First-principles data

AlN, defect pair of a titanium-for-aluminum substitution and interstitial hydrogen, charge -1, spin 1/2, about Cs symmetry, nucleus: N with 3 Al at 1.85 to 1.86 Å and 1 Ti at 2.13 Å, 2.13 Å from the atom with the most spin / hybrid DFT (HSE06) / nitrogen-14 hyperfine interaction tensor eigenvalue closest to zero -0.32 MHz / ¹⁴N principal hyperfine coupling constant (middle by magnitude) -2.83 MHz / largest-magnitude principal component of the nitrogen-14 hyperfine interaction -3.51 MHz / core spin-polarisation contribution to the ¹⁴N Fermi contact term -0.36 MHz